cotunnite hafnia (Pnma) was studied in PBE0@PBE, where its calculated band-gap energy equals 5.86 eV. Experiment gives HfO2 (phase not stated) a band gap of 6.0 eV (gate oxide).